## ErGePt (Pnma, #62)
DFT (r2SCAN) results
formation energy: -1.2 eV/atom

## BaCuSn2 (Cmcm, #63)
r²SCAN+rVV10 results
formation energy: -0.5 eV/atom